a-SiO₂ slab with 4.1 surface OH per nm², reaction [C4H10O2Si]H* + Ru(EtCp)2 → [C4H10O2Si]Ru(EtCp)* + EtCpH (Ru(EtCp)2 = bis(ethylcyclopentadienyl)ruthenium) at a full inhibitor layer of butyltrihydroxysilane (bound by Si(nBu)(OH)3 + H* → SiC4H11O2* + H2O; 2.8 per nm²), less one molecule per cell,, in-plane cell area 1.45 nm², pressure of the gas 10 Pa
functional: transition-state theory on r²SCAN+rVV10
remark: not checked against measurements; an unconfirmed saddle; one patch of a glass that a learned potential made; the separated products may be too high; the slab has a lower form; with estimated vibrations
log10 of the net rate per site in s⁻¹, ignoring competing reactions (150 °C): -17.0
log10 of the net rate per site in s⁻¹, ignoring competing reactions (250 °C): -14.1
log10 of the net rate per site in s⁻¹, ignoring competing reactions (350 °C): -12.3

OH-terminated monoclinic HfO₂(1̄11) (2.3 terminal and 2.3 bridging OH nm⁻²), reaction MoO2Cl2 → MoO2Cl* + Cl* at a full inhibitor layer of (dimethylamino)trimethylsilane (bound by SiMe3(NMe2) + H* → SiC3H9* + C2H7N; 3.1 per nm²), in-plane cell area 1.31 nm², pressure of the gas 10 Pa
functional: transition-state theory on optB88-vdW//r²SCAN+rVV10
remark: not checked against measurements; from a constrained structure, not a true saddle; in the adsorbed product the ligand only bridges to the surface; the product can fall back, so it assumes a further step that takes 1 s; the top may be a constrained point on the way into the layer; the top of the way in, as none of the reaction's own was located; with estimated vibrations
log10 of the net rate per site in s⁻¹, ignoring competing reactions (250 °C): -10.6
log10 of the net rate per site in s⁻¹, ignoring competing reactions (400 °C): -11.2
log10 of the net rate per site in s⁻¹, ignoring competing reactions (550 °C): -11.5

clean (100) surface of TiN, reaction Mo(CO)6 → Mo(CO)5* + CO* at a full inhibitor layer of 1,2,4-triazole (bound by triazole → C2H2N3* + ½ H2; 5.6 per nm²), in-plane cell area 1.78 nm², pressure of the gas 10 Pa
functional: transition-state theory on optB88-vdW//r²SCAN+rVV10
remark: not checked against measurements; from a constrained structure, not a true saddle; its electronic state is in doubt; the final products' energy is unknown; with estimated vibrations
log10 of the net rate per site in s⁻¹, ignoring competing reactions (150 °C): -47.2
log10 of the net rate per site in s⁻¹, ignoring competing reactions (250 °C): -38.6
log10 of the net rate per site in s⁻¹, ignoring competing reactions (350 °C): -32.7

Cu (111), bare, reaction MoO2(acac)2 → C10H13MoO6* + H* (by C-H scission; MoO2(acac)2 = bis(acetylacetonato)dioxomolybdenum), in-plane cell area 1.48 nm², pressure of the gas 10 Pa
functional: transition-state theory on rev-vdW-DF2//r²SCAN+rVV10
remark: this method missed its lab check on sticking probabilities; assumes that the H is carried off; from a constrained structure, not a true saddle; with estimated vibrations
log10 of the net rate per site in s⁻¹, ignoring competing reactions (150 °C): 1.8
log10 of the net rate per site in s⁻¹, ignoring competing reactions (250 °C): 1.3
log10 of the net rate per site in s⁻¹, ignoring competing reactions (350 °C): 0.5
log10 of the net rate per site in s⁻¹, ignoring competing reactions (450 °C): 0.0

bare W(110), reaction [C4H9S]* + TaCl5 → Cl* + [C4H9S]TaCl4 at a full inhibitor layer of butanethiol (bound by BuSH → C4H9S* + ½ H2; 6.1 per nm²), less one molecule per cell,, 1.48 nm² cell, gas at 10 Pa
functional: transition-state theory on r²SCAN+rVV10
remark: not checked against measurements; from a constrained structure, not a true saddle; other bonds change too; the adsorbed precursor is ionized, so this holds only at about one per cell; the reference layer relaxed to a lower form; the top may be a constrained point on the way into the layer; with estimated vibrations
log10 of the net rate per site in s⁻¹, ignoring competing reactions (250 °C): -5.5
log10 of the net rate per site in s⁻¹, ignoring competing reactions (400 °C): -3.1
log10 of the net rate per site in s⁻¹, ignoring competing reactions (550 °C): -1.5